Calculations on Pt8Ta (#139) with EAM (force field) yield a VRH shear modulus G of 45.78 GPa, a polycrystalline Young's modulus (Hill) of 129.4 GPa, a stiffness matrix element C11 of 327.2 GPa, a stiffness matrix element C12 of 190.0 GPa, a stiffness matrix element C13 of 229.0 GPa and a stiffness matrix element C33 of 275.1 GPa.

Calculations on Zn3HgS2Te2 (#160) with PET-OMat-S (machine-learned potential) yield a VRH shear modulus G of 19.29 GPa, a polycrystalline Young's modulus (Hill) of 50.82 GPa, a stiffness matrix element C11 of 70.12 GPa, a stiffness matrix element C12 of 29.29 GPa, a stiffness matrix element C13 of 31.15 GPa and a stiffness matrix element C33 of 98.76 GPa.

Calculations on Al3Mn4Si (#123) with PET-OMat-S (machine-learned potential) yield a VRH shear modulus G of 57.61 GPa, a polycrystalline Young's modulus (Hill) of 153.7 GPa, a stiffness matrix element C11 of 185.0 GPa, a stiffness matrix element C12 of 145.9 GPa, a stiffness matrix element C13 of 138.0 GPa and a stiffness matrix element C33 of 174.9 GPa.

Calculations on CuAgBa2 (#160) with MACE-MPA-0 (machine-learned potential) yield a VRH shear modulus G of 6.45 GPa, a polycrystalline Young's modulus (Hill) of 16.45 GPa, a stiffness matrix element C11 of 29.98 GPa, a stiffness matrix element C12 of 10.56 GPa, a stiffness matrix element C13 of 4.54 GPa and a stiffness matrix element C33 of 16.83 GPa.

With GFN1-xTB (tight binding), we obtain for Al8P4As3Sb (#156) a VRH shear modulus G of 18.20 GPa, a polycrystalline Young's modulus (Hill) of 50.19 GPa, a stiffness matrix element C11 of 100.3 GPa, a stiffness matrix element C12 of 67.10 GPa, a stiffness matrix element C13 of 37.00 GPa and a stiffness matrix element C33 of 137.2 GPa.

Calculations on CuLuSe2 (#12) with PET-OMAD-S (machine-learned potential) yield a VRH shear modulus G of 23.92 GPa, a polycrystalline Young's modulus (Hill) of 62.24 GPa, a Hill-averaged Poisson ratio of 0.301, an aggregate compressional wave velocity V_P of 3.296 km/s, a transverse sound velocity v_t of the polycrystalline aggregate of 1.758 km/s and an elastic-constant Debye temperature T_D of 211.0 K.

With PET-OMat-S (machine-learned potential), we obtain for In5AuS4Se4 (#111) a VRH shear modulus G of 12.70 GPa, a polycrystalline Young's modulus (Hill) of 32.74 GPa, a stiffness matrix element C11 of 38.08 GPa, a stiffness matrix element C12 of 23.40 GPa, a stiffness matrix element C13 of 18.65 GPa and a stiffness matrix element C33 of 35.84 GPa.

Calculations on InHg2AgTe2Se2 (#42) with PBEsol yield a VRH shear modulus G of 13.82 GPa, a polycrystalline Young's modulus (Hill) of 37.76 GPa, a highest zone-center phonon frequency of the computed cell of 187.1 cm⁻¹, an alloy formation enthalpy from the I-42m parent compounds AgHg2InSe4 and AgHg2InTe4 of 11.57 meV atom⁻¹, a Hill-averaged Poisson ratio of 0.366 and an aggregate compressional wave velocity V_P of 3.065 km/s.

With SevenNet-l3i5 (machine-learned potential), we obtain for InTl2K3I6 (#8) a VRH shear modulus G of 4.39 GPa, a polycrystalline Young's modulus (Hill) of 11.88 GPa, a highest zone-center phonon frequency of the computed cell of 109.2 cm⁻¹, an alloy formation enthalpy from the R3m parent compounds KTlI2 and KInI2 of -0.937 meV atom⁻¹, a Hill-averaged Poisson ratio of 0.354 and an aggregate compressional wave velocity V_P of 2.137 km/s.

Calculations on Pb5GeTe6 (#12) with PBEsol yield a VRH shear modulus G of 28.65 GPa, a polycrystalline Young's modulus (Hill) of 71.07 GPa, a Hill-averaged Poisson ratio of 0.240, an aggregate compressional wave velocity V_P of 3.221 km/s and a transverse sound velocity v_t of the polycrystalline aggregate of 1.883 km/s.

Calculations on Ca2PI (#166) with PBEsol yield a VRH shear modulus G of 23.26 GPa, a polycrystalline Young's modulus (Hill) of 57.66 GPa, a stiffness matrix element C11 of 76.54 GPa, a stiffness matrix element C12 of 21.38 GPa and a stiffness matrix element C13 of 20.45 GPa.

Calculations on IrRh2V (#123) with PET-OMAD-S (machine-learned potential) yield a VRH shear modulus G of 181.0 GPa, a polycrystalline Young's modulus (Hill) of 447.9 GPa, a stiffness matrix element C11 of 458.6 GPa, a stiffness matrix element C12 of 199.0 GPa, a stiffness matrix element C13 of 193.8 GPa and a stiffness matrix element C33 of 471.1 GPa.

With PBEsol, we obtain for SnCdPb2Se4 (#166) a VRH shear modulus G of 24.51 GPa, a polycrystalline Young's modulus (Hill) of 64.52 GPa, a stiffness matrix element C11 of 88.57 GPa, a stiffness matrix element C12 of 41.34 GPa, a stiffness matrix element C13 of 46.24 GPa and a stiffness matrix element C33 of 81.41 GPa.

With SevenNet-0+D3(BJ) (machine-learned potential), we obtain for Ag2RbCsTe2 (#164) a VRH shear modulus G of 10.80 GPa, a polycrystalline Young's modulus (Hill) of 27.68 GPa, a stiffness matrix element C11 of 56.17 GPa, a stiffness matrix element C12 of 33.11 GPa, a stiffness matrix element C13 of 7.95 GPa and a stiffness matrix element C33 of 19.43 GPa.

Calculations on Cu3Co4Ge2 (P-3m1) with r2SCAN (remark: doubtful) yield a VRH shear modulus G of 66.25 GPa, a polycrystalline Young's modulus (Hill) of 176.4 GPa, a stiffness matrix element C11 of 310.9 GPa, a stiffness matrix element C12 of 134.7 GPa, a stiffness matrix element C13 of 92.71 GPa and a stiffness matrix element C33 of 308.3 GPa.

With PBEsol, we obtain for ZnHgCd2Se4 (#160) a VRH shear modulus G of 16.81 GPa, a polycrystalline Young's modulus (Hill) of 45.67 GPa, a stiffness matrix element C11 of 78.58 GPa, a stiffness matrix element C12 of 40.61 GPa, a stiffness matrix element C13 of 38.52 GPa and a stiffness matrix element C33 of 91.95 GPa.

Calculations on MgHg3SeTe3 (Cm) with MACE-MPA-0+D3(BJ) (machine-learned potential) yield a VRH shear modulus G of 12.12 GPa, a polycrystalline Young's modulus (Hill) of 33.03 GPa, a highest zone-center phonon frequency of the computed cell of 254.3 cm⁻¹, a Hill-averaged Poisson ratio of 0.363, an aggregate compressional wave velocity V_P of 2.881 km/s and a transverse sound velocity v_t of the polycrystalline aggregate of 1.337 km/s.

Calculations on Mo2V (#139) with PET-OMAD-S (machine-learned potential) yield a VRH shear modulus G of 78.32 GPa, a polycrystalline Young's modulus (Hill) of 211.2 GPa, a stiffness matrix element C11 of 388.1 GPa, a stiffness matrix element C12 of 150.3 GPa, a stiffness matrix element C13 of 155.3 GPa and a stiffness matrix element C33 of 388.7 GPa.

Calculations on Al3CuMo4 (#156) with EAM (force field) yield a VRH shear modulus G of 26.72 GPa, a polycrystalline Young's modulus (Hill) of 73.21 GPa, a stiffness matrix element C11 of 142.3 GPa, a stiffness matrix element C12 of 87.20 GPa, a stiffness matrix element C13 of 58.66 GPa and a stiffness matrix element C33 of 151.2 GPa.

Calculations on Sc2O2Te (#164) with SevenNet-0 (machine-learned potential) yield a VRH shear modulus G of 35.11 GPa, a polycrystalline Young's modulus (Hill) of 92.19 GPa, a stiffness matrix element C11 of 134.6 GPa, a stiffness matrix element C12 of 79.06 GPa, a stiffness matrix element C13 of 51.79 GPa and a stiffness matrix element C33 of 114.8 GPa.

Calculations on Cu2Nb (#71) with PET-OMat-S (machine-learned potential) (remark: doubtful: it relaxed to a cell whose proportions differ from the given one's by over 8%) yield a VRH shear modulus G of 44.70 GPa, a polycrystalline Young's modulus (Hill) of 122.7 GPa, a Hill-averaged Poisson ratio of 0.372, an aggregate compressional wave velocity V_P of 5.032 km/s, a transverse sound velocity v_t of the polycrystalline aggregate of 2.269 km/s and an elastic-constant Debye temperature T_D of 315.9 K.

Calculations on Zn3In2Se6 (R3) with PET-OMat-S+D3(BJ) (machine-learned potential) yield a VRH shear modulus G of 21.51 GPa, a polycrystalline Young's modulus (Hill) of 55.18 GPa, a stiffness matrix element C11 of 75.89 GPa, a stiffness matrix element C12 of 33.54 GPa, a stiffness matrix element C13 of 19.13 GPa and a stiffness matrix element C33 of 86.18 GPa.

With PET-OMat-S (machine-learned potential), we obtain for AgPd2Sc (#123) a VRH shear modulus G of 51.30 GPa, a polycrystalline Young's modulus (Hill) of 135.6 GPa, a stiffness matrix element C11 of 171.0 GPa, a stiffness matrix element C12 of 95.18 GPa, a stiffness matrix element C13 of 107.4 GPa and a stiffness matrix element C33 of 179.0 GPa.

Calculations on Ga5Sr (#191) with MACE-MPA-0 (machine-learned potential) yield a VRH shear modulus G of 10.24 GPa, a polycrystalline Young's modulus (Hill) of 28.23 GPa, a stiffness matrix element C11 of 73.32 GPa, a stiffness matrix element C12 of 50.02 GPa, a stiffness matrix element C13 of 15.31 GPa and a stiffness matrix element C33 of 55.42 GPa.

With PET-OMat-S (machine-learned potential), we obtain for Na2GeBr2Cl2 (#65) a VRH shear modulus G of 8.82 GPa, a polycrystalline Young's modulus (Hill) of 22.34 GPa, a highest zone-center phonon frequency of the computed cell of 200.1 cm⁻¹, a Hill-averaged Poisson ratio of 0.266, an aggregate compressional wave velocity V_P of 3.064 km/s and a transverse sound velocity v_t of the polycrystalline aggregate of 1.730 km/s.

Calculations on GaBP2 (P-4m2) with WC yield a VRH shear modulus G of 80.14 GPa, a polycrystalline Young's modulus (Hill) of 196.2 GPa, a stiffness matrix element C11 of 229.8 GPa, a stiffness matrix element C12 of 38.16 GPa and a stiffness matrix element C13 of 75.84 GPa.

With PBEsol, we obtain for Ga4HgAs4Se (#160) a VRH shear modulus G of 35.02 GPa, a polycrystalline Young's modulus (Hill) of 89.02 GPa, a stiffness matrix element C11 of 114.7 GPa, a stiffness matrix element C12 of 38.32 GPa, a stiffness matrix element C13 of 35.49 GPa and a stiffness matrix element C33 of 136.0 GPa.

With PBEsol, we obtain for NaAgF2 (R-3m) a VRH shear modulus G of 8.30 GPa, a polycrystalline Young's modulus (Hill) of 23.27 GPa, a stiffness matrix element C11 of 41.74 GPa, a stiffness matrix element C12 of 21.86 GPa and a stiffness matrix element C13 of 33.93 GPa.

Calculations on HgGaS2 (I4/mcm) with PET-OMAD-S (machine-learned potential) yield a VRH shear modulus G of 21.26 GPa, a polycrystalline Young's modulus (Hill) of 54.60 GPa, a stiffness matrix element C11 of 74.88 GPa, a stiffness matrix element C12 of 38.39 GPa, a stiffness matrix element C13 of 12.10 GPa and a stiffness matrix element C33 of 105.0 GPa.

Calculations on VAlBa2O6 (#225) with PET-MAD-S 1.6 (machine-learned potential) yield a VRH shear modulus G of 117.1 GPa, a polycrystalline Young's modulus (Hill) of 287.7 GPa, a stiffness matrix element C11 of 277.5 GPa, a stiffness matrix element C12 of 126.3 GPa, a stiffness matrix element C44 of 157.0 GPa and a Hill-averaged Poisson ratio of 0.229.

With PET-OMat-S+D3(BJ) (machine-learned potential), we obtain for AlPSnS (#156) a VRH shear modulus G of 24.56 GPa, a polycrystalline Young's modulus (Hill) of 59.64 GPa, a stiffness matrix element C11 of 111.4 GPa, a stiffness matrix element C12 of 24.23 GPa, a stiffness matrix element C13 of 11.77 GPa and a stiffness matrix element C33 of 38.51 GPa.

With LDA, we obtain for P2Se3 (P-3m1) a VRH shear modulus G of 24.35 GPa, a polycrystalline Young's modulus (Hill) of 62.52 GPa, a stiffness matrix element C11 of 137.5 GPa, a stiffness matrix element C12 of 37.07 GPa, a stiffness matrix element C13 of 19.60 GPa and a stiffness matrix element C33 of 54.68 GPa.